DFT results

Within LDA, GeSi2O6 [C222] (-1.5% uniaxial strain along [001]) is found to have an energy relative to the unstrained structure of 0.770 meV per atom and a uniaxial stress σ (positive in tension) of -1.053 GPa.
CrMnO4 [Cmmm] (+2.4% uniaxial strain along [001], other dimensions held) was studied in MACE-MPA-0 (machine-learned potential), where its energy relative to the unstrained structure equals 7.340 meV per atom and its uniaxial stress σ (positive in tension) equals 9.656 GPa.